First-principles data

* Br6CsGe2Rb (Pm, no. 6): DFT (PBEsol) average distance from the Br site to the atoms in its nearest-neighbour shell 2.889 Å